Formula  Symmetry  Case  Functional  Remark  ΔEf [eV per atom]  measured
MnNiCl2Br2  C2/m, No. 12  -  rVV10  -  -0.9  -
ordered Sb2Se0.5Te2.5  C2/m, No. 12  -  DFT (r2SCAN)  doubtful: it includes the strain energy of another functional's geometry  -0.2  -
Ge3Si2C3  P3m1, No. 156  -  SevenNet-l3i5 (machine-learned potential)  -  0.4  -
Cd3FeO4  Fmmm, No. 69  -  DFT-PBE  not the ground state  -0.9  -
ZnB2CSi  Pmn21, No. 31  -  DFT-PBEsol  -  0.4  -
CrFeB8  P2/m, No. 10  -  DFT-PBEsol  -  -0.3  -
Zr2As3PS12  Pm  -  DFT-PBEsol  doubtful: it includes the strain energy of another functional's geometry  -0.6  -
SnPb2Mg3Se6  C2/m, No. 12  -  DFT-PBEsol  doubtful: it includes the strain energy of another functional's geometry  -0.8  -
NaLiSc2Te4  P4/mmm, No. 123  -  PET-OMat-S (machine-learned potential)  -  -1.0  -
ordered PtGe0.5Si0.5  Pmc21, No. 26  -  DFT (r2SCAN)  doubtful: it includes the strain energy of another functional's geometry  -0.6  -
Li9Ge4  P63/mmc  -  PBE+D3(BJ)  doubtful: it includes the strain energy of another functional's geometry  -0.4  -
Au5CuSn6  P-3m1  -  DFT-PBEsol  -  -0.2  -
TiSnSi2O8  P3, No. 143  -  MACE-MPA-0 (machine-learned potential)  -  -2.6  -
Ba2GeSe2Te2  P21/m  -  DFT (r2SCAN)  -  -1.4  -
CsKAg2TiTe4  Pma2, No. 28  -  DFT-PBEsol  -  -0.7  -
Ba3GeO5  I4/mcm, No. 140  -  DFT-PBE  doubtful: it includes the strain energy of another functional's geometry  -2.4  -
Al5Cu4Ni  C2/m, No. 12  -  DFT (r2SCAN)  doubtful: it includes the strain energy of another functional's geometry  -0.3  -
LaIn6  P4/nbm  -  DFT-PBEsol  -  -0.3  -
Ag2Cu3NiSn2  Amm2, No. 38  -  PET-OMat-S (machine-learned potential)  -  0.0  -
ZrSiC2  P63mc, No. 186  -  MACE-MPA-0 (machine-learned potential)  -  0.0  -
CdI2-type MgI2  P-3m1  sheet, 1 layer  PBE+D3(BJ)  -  -1.3  -
fluorite-type NiSi2  -  -  DFT-PBE  doubtful: it includes the strain energy of another functional's geometry  -0.3  formation enthalpy = -0.325 eV/atom (298 K)
CdSiO3  C2/m  -  DFT (LDA)  doubtful: it includes the strain energy of another functional's geometry  -2.3  CdSiO3 (phase not stated): formation enthalpy = -1189 kJ/mol, or -2.465 eV/atom (298 K)
SbGaSe2Te  R3m, No. 160  -  PBE+D3(BJ)  -  -0.3  -
NaCl-type LiBr  -  -  DFT-PBEsol  -  -1.7  formation enthalpy = -83.9 kcal/mol (NaCl type, 298 K)
In2AlSb3  I-4m2  -  PBE+D3(BJ)  doubtful: it includes the strain energy of another functional's geometry  -0.1  -
ordered Cd0.25Zn0.75O  R3m, No. 160  -  MACE-MPA-0 (machine-learned potential)  -  -1.4  -
HgZnSSe  P3m1, No. 156  -  PW91  doubtful: it includes the strain energy of another functional's geometry  -0.4  -
ordered MgCl0.5Br1.5  P2/m, No. 10  sheet, 1-layer-thick film  SevenNet-0+D3(BJ) (machine-learned potential)  -  -1.8  -
jacobsite (Fe2MnO4)  -  -  DFT-PBEsol  not the ground state; doubtful  -1.3  formation enthalpy = -1229 kJ/mol (298 K)
Li4Ga4SiGe3  P-43m  -  DFT-PBEsol  -  -0.2  -
Sc2GaN3  I4/mmm, No. 139  -  DFT (r2SCAN)  doubtful: it includes the strain energy of another functional's geometry  -1.5  -